First-principles data

r²SCAN+rVV10 run on a free-standing (110) film of 8 cation layers cut from polar orthorhombic (Pca21) Hf0.5Zr0.5O2, polar axis c, Hf and Zr in alternate planes, with 3 HCl taken up on each face per 37 Å² cell (remark: not checked against measurements) finished: mean bond length in cation layer 1 (counted from the surface, mean of both faces) = 2.218 Å, mean bond length in cation layer 2 (counted from the surface, mean of both faces) = 2.142 Å, mean bond length in cation layer 3 (counted from the surface, mean of both faces) = 2.137 Å, mean bond length in cation layer 4 (counted from the surface, mean of both faces) = 2.134 Å
r²SCAN+rVV10 run on slab model of the orthorhombic Pbcn HfO2 (110) surface (free-standing, 3 cation layers), orientation given in the axes of a 4.9 × 5.7 × 5.2 Å cell, both faces clean (remark: not checked against measurements) finished: mean bond length in cation layer 1 (counted from the surface, mean of both faces) = 2.052 Å, mean bond length in cation layer 2 (counted from the surface, mean of both faces) = 2.077 Å
r²SCAN+rVV10 run on freestanding (100)-oriented ZrO2 thin film 7 cation layers thick, cut from the ferroelectric orthorhombic Pca2_1 phase, bulk polarization along c, pristine surfaces (remark: not checked against measurements) finished: mean bond length in cation layer 1 (counted from the surface, mean of both faces) = 2.057 Å, mean bond length in cation layer 2 (counted from the surface, mean of both faces) = 2.121 Å, mean bond length in cation layer 3 (counted from the surface, mean of both faces) = 2.137 Å, mean bond length in cation layer 4 (counted from the surface, mean of both faces) = 2.140 Å